Simulation summary

- Ag2ZnTeI2 in P3m1, trigonal: r2SCAN+rVV10 volume per atom 32.0 Å³ per atom
- GaNH2 in P3m1, trigonal: r2SCAN+D4 volume per atom 10.5 Å³ per atom